DFT results

At the r2SCAN+rVV10 level, the reaction O-H* + MoO2Cl2 → O-MoO2Cl* + HCl at a full inhibitor layer of (dimethylamino)dimethyl(3,3,3-trifluoropropyl)silane (bound by SiMe2(C2H4CF3)(NMe2) + H* → SiC5H10F3* + C2H7N; 2.1 per nm²), less one molecule per cell, on amorphous SiO2 surface bearing 4.1 OH groups per nm² (surface cell area 1.45 nm²) (remark: one patch of a glass that a learned potential made; the slab has a lower form) shows a Bader charge of the reacting Mo atom at the transition state of 2.58 e and a Bader charge of the reacting Cl atom at the transition state of -0.59 e. At the transition-state theory on optB88-vdW//r2SCAN+rVV10 level, the reaction Ru(tmm)(CO)3 → C7H5O3Ru* + H* (by C-H scission, on the surface's metal atoms; Ru(tmm)(CO)3 = tricarbonyl(trimethylenemethane)ruthenium) on W(110) with a (2×1) overlayer of 0.5 ML O in threefold hollow sites (surface cell area 1.13 nm², p = 10 Pa) (remark: r2SCAN+rVV10 missed its lab check on sticking probabilities; a bond of the adsorbed molecule is much longer than in the gas; a lower, reacted state exists; a structure isn't fully relaxed; assumes that the H is carried off; the saddle may be that of another motion) shows a log10 of the net rate per site in s⁻¹, ignoring competing reactions (150 °C) of -2.2, a log10 of the net rate per site in s⁻¹, ignoring competing reactions (250 °C) of -2.0, a log10 of the net rate per site in s⁻¹, ignoring competing reactions (350 °C) of -1.8 and a log10 of the net rate per site in s⁻¹, ignoring competing reactions (450 °C) of -1.6. At the rev-vdW-DF2//r2SCAN+rVV10 level, the reaction O-H* + Hf(OiPr)4 → O-Hf(OiPr)3* + iPrOH (Hf(OiPr)4 = tetraisopropoxohafnium) at a full inhibitor layer of aniline (bound by aniline + OH* → C6H6N* + H2O; 4.2 per nm²), less one molecule per cell, on amorphous HfO2 surface bearing 6.7 OH groups per nm² (surface cell area 1.19 nm²) (remark: not checked against measurements; from a constrained structure, not a true saddle; one patch of a glass that a learned potential made; the true top may be higher) shows a transition-state energy (relative to the separated reactants) of 0.01 eV and a shift of the transition-state energy by the inhibitor (inhibited less uninhibited surface, each at its best site) of 2.13 eV. According to transition-state theory on r2SCAN+rVV10, the reaction [C6H5N]H* + Cu(hfac)2 → [C6H5N]Cu(hfac)* + Hhfac (Cu(hfac)2 = bis(hexafluoroacetylacetonato)copper) at a full inhibitor layer of aniline (bound by aniline → C6H6N* + ½ H2; 5.4 per nm²) on bare Cu(111) surface (surface cell area 1.48 nm², p = 10 Pa) (remark: not checked against measurements; a lower path may exist; from a constrained structure, not a true saddle; with estimated vibrations) has a log10 of the reaction probability per collision (250 °C) of -51.7. According to transition-state theory on rev-vdW-DF2//r2SCAN+rVV10, the reaction [C2H5O]* + Ru(chd)(CO)3 → [C2H5O]Ru(chd)(CO)2* + CO (Ru(chd)(CO)3 = tricarbonyl(1,3-cyclohexadiene)ruthenium) at a full inhibitor layer of ethanol (bound by EtOH → C2H5O* + ½ H2; 6.7 per nm²), less one molecule per cell, on bare TiN(100) surface (surface cell area 1.78 nm², p = 10 Pa) (remark: not checked against measurements; from a constrained structure, not a true saddle; the final products' energy is unknown; with estimated vibrations) has a log10 of the net rate per site in s⁻¹, ignoring competing reactions (150 °C) of -42.5, a log10 of the net rate per site in s⁻¹, ignoring competing reactions (250 °C) of -34.9 and a log10 of the net rate per site in s⁻¹, ignoring competing reactions (350 °C) of -29.7. According to transition-state theory on rev-vdW-DF2//r2SCAN+rVV10, the reaction [C6H5N]* + Hf(NMe2)4 → NMe2* + [C6H5N]Hf(NMe2)3 (Hf(NMe2)4 = tetrakis(dimethylamido)hafnium) at a full inhibitor layer of aniline (bound by aniline → C6H6N* + ½ H2; 4.0 per nm²), less one molecule per cell, on (0001)-oriented Ru with a (2×2) superstructure of hcp-bound O (one O per four surface Ru atoms) (surface cell area 1.76 nm², p = 10 Pa) (remark: not checked against measurements; the top may be a constrained point on the way into the layer; what leaves is a radical; with estimated vibrations) has a log10 of the net rate per site in s⁻¹, ignoring competing reactions (150 °C) of -26.9, a log10 of the net rate per site in s⁻¹, ignoring competing reactions (250 °C) of -22.9 and a log10 of the net rate per site in s⁻¹, ignoring competing reactions (350 °C) of -20.0.